First-principles data

RPBE predicts that Si_2O≡Si dangling bond near the Si(001)/HfO2 interface (0.4 Å into the Si from interface 1, the upper (001) face of Si against HfO2, total charge 0, reaction: Si-H + H2O → Si-OH + H2) (remark: one path at one site in one model; more than one step, with one saddle converged; not checked against measurements) has a transition-state energy relative to the isolated neutral passivated site and gas-phase H2O of 2.15 eV.
HSE06 hybrid DFT gives the •As(Ga2As) dangling bond near the Al2O3/GaAs(001) interface with As termination (1.6 Å into the GaAs from interface 2, the lower As-terminated (001) face of GaAs against Al2O3, total charge 0, reaction: As-H + H2O → As-OH + H2) (remark: one path at one site in one model; a route with other bond changes is lower; an end point may not be fully relaxed; more than one step, with one saddle converged; a lower spin state wasn't relaxed; not checked against measurements) a transition-state energy relative to the isolated neutral passivated site and gas-phase H2O of 2.26 eV.
HSE06 hybrid DFT gives a Si dangling bond (backed by three Si, a centre of the Pb family) near the interface of SiO2 on Si(001) (0.9 Å into the Si from interface 1, total charge 0, reaction: Si-H + H2O → Si-OH + H2) (remark: one path at one site in one model; not checked against measurements) a transition-state energy relative to the isolated neutral passivated site and gas-phase H2O of 1.73 eV and an energy of the reaction end point, taking the isolated charge-neutral passivated site plus H2O(g) as zero of -0.22 eV.